Simulation summary

Cs3AuPo (space group P63/m) by r²SCAN+rVV10 -> D(E_F) with spin-orbit interaction 0.19 per eV per atom
Sc6SbP3S2 (space group C2/m) by DFT-r2SCAN -> D(E_F) with spin-orbit interaction 0.32 per eV per atom
IrInGa (space group P-62m) by DFT-r2SCAN -> D(E_F) with spin-orbit interaction 0.33 per eV per atom
MnNi5Pt6 (space group Cmmm) by DFT-r2SCAN -> D(E_F) with spin-orbit interaction 0.93 per eV per atom, cohesive energy with SOC 4.97 eV atom⁻¹
La14AlBi (space group P4/mmm) by DFT-r2SCAN -> D(E_F) with spin-orbit interaction 0.92 per eV per atom
Mg8RhBi2 (space group C2/m) by DFT-r2SCAN -> D(E_F) with spin-orbit interaction 0.30 per eV per atom
Co2PtSb6 (space group P-31m) by DFT-r2SCAN -> D(E_F) with spin-orbit interaction 0.48 per eV per atom
PtAl2 (space group Pnma) by DFT-r2SCAN -> D(E_F) with spin-orbit interaction 0.27 per eV per atom, cohesive energy with SOC 4.96 eV atom⁻¹
Y5PdAu4 (space group P4/mmm) by DFT-r2SCAN -> D(E_F) with spin-orbit interaction 0.53 per eV per atom
Sc2Pt2Ga3Sn (space group Cm) by DFT-r2SCAN -> D(E_F) with spin-orbit interaction 0.25 per eV per atom
TaNiAu (space group C2/m) by DFT-r2SCAN -> D(E_F) with spin-orbit interaction 0.57 per eV per atom
Mn2RuIr (space group P4/mmm) by DFT-r2SCAN -> D(E_F) with spin-orbit interaction 0.72 per eV per atom, cohesive energy with SOC 5.04 eV atom⁻¹
Au12In3Sn (space group Pmm2) by DFT-r2SCAN -> D(E_F) with spin-orbit interaction 0.30 per eV per atom
Sc5CoPt2In2 (space group P4/mbm) by DFT-r2SCAN -> D(E_F) with spin-orbit interaction 0.60 per eV per atom
La6BiAs2S3 (space group C2/m) by r²SCAN+rVV10 -> D(E_F) with spin-orbit interaction 0.39 per eV per atom
CaY2Au4Zn (space group R-3m) by DFT-r2SCAN -> D(E_F) with spin-orbit interaction 0.53 per eV per atom
Fr2SbBr6 (space group Fm-3m) by r²SCAN+rVV10 -> D(E_F) with spin-orbit interaction 0.42 per eV per atom
Au2Zn2Al (space group Cmc21) by DFT-r2SCAN -> D(E_F) with spin-orbit interaction 0.19 per eV per atom
Zr5Bi3S (space group P63/mcm) by DFT-r2SCAN -> D(E_F) with spin-orbit interaction 0.46 per eV per atom
CuNiPuO6 (space group P42nm) by r²SCAN+U -> D(E_F) with spin-orbit interaction 0.12 per eV per atom
Hf4MoS (space group C2/m) by DFT-r2SCAN -> D(E_F) with spin-orbit interaction 0.53 per eV per atom
LaIrCuZn (space group R3m) by DFT-r2SCAN -> D(E_F) with spin-orbit interaction 0.57 per eV per atom, cohesive energy with SOC 4.33 eV atom⁻¹
NbNi2Te2Se (space group P21/m) by r²SCAN+rVV10 -> D(E_F) with spin-orbit interaction 0.43 per eV per atom
CaPt2Si3 (space group C2/m) by DFT-r2SCAN -> D(E_F) with spin-orbit interaction 0.21 per eV per atom, cohesive energy with SOC 5.12 eV atom⁻¹
Au7GaAl2 (space group C2/c) by DFT-r2SCAN -> D(E_F) with spin-orbit interaction 0.27 per eV per atom
Ta6CrRu (space group I4/mmm) by DFT-r2SCAN -> D(E_F) with spin-orbit interaction 0.59 per eV per atom, cohesive energy with SOC 6.98 eV atom⁻¹
Zr4BiAs2P (space group P-6m2) by DFT-r2SCAN -> D(E_F) with spin-orbit interaction 0.26 per eV per atom
AmZn5 (space group P6/mmm) by DFT-r2SCAN -> D(E_F) with spin-orbit interaction 0.55 per eV per atom
VWP2 (space group Pmc21) by DFT-r2SCAN -> D(E_F) with spin-orbit interaction 0.50 per eV per atom, cohesive energy with SOC 5.39 eV atom⁻¹
Sr5Al5Bi (space group P-6m2) by DFT-r2SCAN -> D(E_F) with spin-orbit interaction 0.09 per eV per atom
Am2Pd2Zn (space group Immm) by DFT-r2SCAN -> D(E_F) with spin-orbit interaction 1.08 per eV per atom
Sr2Pd4In3Bi (space group P-4m2) by DFT-r2SCAN -> D(E_F) with spin-orbit interaction 0.40 per eV per atom